DFT results

[DFT (r2SCAN)] CoCs2F5(110) surface (Cmmm, no. 65): surface formation energy = 0.2 J/m2
[DFT (r2SCAN)] BaYTl2 (P4/mmm), (001) surface: surface formation energy = 0.6 J/m2
[DFT (r2SCAN)] Mg2Tb Laves phase(21-30) surface: surface formation energy = 1.0 J/m2
[DFT (r2SCAN)] LiMgAs (F-43m), (110) surface: surface formation energy = 0.8 J/m2
[r2SCAN+rVV10] Cd5Te4Se (R3m), (11-23) surface: surface formation energy = 0.5 J/m2
[DFT (r2SCAN)] perovskite calcium ferrate(IV) (Pnma, no. 62), (121)-oriented surface: surface formation energy = 1.0 J/m2
[r2SCAN+rVV10] galena (lead sulphide), (311)-oriented surface: surface formation energy = 0.5 J/m2
[DFT (r2SCAN)] MnRh4Sn6 (I-42m), (001) surface: surface formation energy = 1.2 J/m2